First-principles data

r2SCAN+rVV10 gives LaY₂ScBi₄ (space group P2/m) a colour CIELAB (L*) of 71, a colour CIELAB (a*) of 1, a colour CIELAB (b*) of -1 and a colour CIELAB (C*) of 1.
r²SCAN predicts that SrIn₂Ge (space group P2₁/m) has a colour CIELAB (L*) of 81, a colour CIELAB (a*) of 0.00, a colour CIELAB (b*) of 3 and a colour CIELAB (C*) of 3.
r²SCAN predicts that Ag₄SbS₄ (space group Cmcm) has a colour CIELAB (L*) of 58, a colour CIELAB (a*) of 0.00, a colour CIELAB (b*) of -5 and a colour CIELAB (C*) of 5.
r²SCAN gives Zr₂Pt₂Bi (space group P4/mbm) a colour CIELAB (L*) of 81, a colour CIELAB (a*) of -1, a colour CIELAB (b*) of 4 and a colour CIELAB (C*) of 4.